HISS run on Au₄LaBa (112̄0) (P6/mmm), 7.1 Å thick (remark: doubtful) finished: density of electronic states g(E) within roughly 0.2 eV on either side of the Fermi level = 0.361 states/eV per atom
LDA run on BiZr₂As (P6₃/mmc), Pb dopant on a Bi site, substitution level 1/8 finished: density of electronic states g(E) within roughly 0.4 eV on either side of the Fermi level = 0.442 states/eV per atom
PBEsol run on φ-In₂Ag (I4/mcm), Ta dopant on an In site, substitution level 1/16 finished: density of electronic states g(E) within roughly 0.4 eV on either side of the Fermi level = 0.454 states/eV per atom
HSE06 run on Cu₁₃Au₂ (100) (P1̄), 10.7 Å thick finished: calculated electronic band gap = 0.00 eV